Calculated properties

According to transition-state theory on ωB97M-V//r2SCAN+rVV10, the reaction O-[C6H15Si]* + HfCl4 → O-HfCl3* + [C6H15Si]Cl at a full inhibitor layer of butyl(dimethylamino)dimethylsilane (bound by SiMe2(nBu)(NMe2) + H* → SiC6H15* + C2H7N; 2.1 per nm²) on OH-terminated amorphous SiO2 (4.1 OH nm⁻²) (lateral cell area 1.45 nm², under 10 Pa of gas) (remark: not checked against measurements; one patch of a glass that a learned potential made; the slab has a lower form; with estimated vibrations) has a log10(net TOF / s⁻¹) at 150 °C, without competing reactions of -12.7, a log10(net TOF / s⁻¹) at 250 °C, without competing reactions of -10.3 and a log10(net TOF / s⁻¹) at 350 °C, without competing reactions of -8.7.
According to r2SCAN on r2SCAN+rVV10 geometries, a C atom (in C5HF6O2; bonded to 3 F and C; one of 2 alike) of reacted hexafluoroacetylacetone (enol) (split into C5HF6O2 (on In and Zn) and H (on O)) on bare, unpassivated amorphous InGaZnO4 (coverage 0.86 × 10¹⁴ cm⁻²) (remark: one small patch, and a learned potential made the glass; other products may be lower) has a Bader atomic charge q(C) in the electronic ground state of 1.87 e and a max–min spread in initial-state C 1s chemical shifts among like atoms of 0.26 eV.
At the optB88-vdW//rev-vdW-DF2 level, AlBrI3* → AlI3* + Br* on the Al-terminated Al3Ti(110) surface (remark: this method puts whole depositions too far uphill) shows a surface reaction energy ΔE, each adsorbate in its own cell of -0.78 eV.
According to optB88-vdW//r2SCAN+rVV10, the reaction Hf(NMe2)4 → C8H23HfN4* + H* (by C-H scission; Hf(NMe2)4 = tetrakis(dimethylamido)hafnium) at a full inhibitor layer of butylphosphonic acid (bound by BuPO3H2 → PC4H10O3* + ½ H2; 5.4 per nm²) on bare W(110) (1.48 nm² cell) (remark: not checked against measurements; a structure isn't fully relaxed; from a constrained structure, not a true saddle) has an energy of the transition state with respect to the separated reactants of 8.02 eV, an activation barrier from the adsorbed state of 9.00 eV and a TS energy on the inhibited surface relative to that on the uninhibited surface, each at its best site of 10.95 eV.
At the scalar-relativistic r2SCAN level, an isolated pair of neutral O and S atoms (lowest electronic state found) shows an E(next) − E(lowest) for the electron configurations found at R = 0.1 Å of 0.41 eV, an E(next) − E(lowest) for the electron configurations found at R = 0.125 Å of 0.33 eV and an E(next) − E(lowest) for the electron configurations found at R = 0.6 Å of 0.99 eV.
At the r²SCAN level, N diffusion along the Σ5 (310)[001] symmetric tilt grain boundary in bcc Mo (remark: this method missed its lab check) shows an E(substitutional N) − E(most stable N state there) of 2.05 eV and an energy of interstitial N above the most favourable N configuration there of 0.00 eV.
According to LAK, LaPd in Cmcm (remark: not checked against measurements) has a S_F, summed over both spins of 24.5 Å⁻², a mean Fermi velocity v_F of 5.78 ×10⁵ m/s and a DOS at E_F of 0.695 states/(eV atom).
At the optB88-vdW//rev-vdW-DF2 level, atomic Si adsorbed on Al/Ni-terminated NiAl(110) (remark: the same calculation in rev-vdW-DF2 missed its lab check) shows a formation energy with SiH4(g) and H2(g) as reference states of 0.13 eV.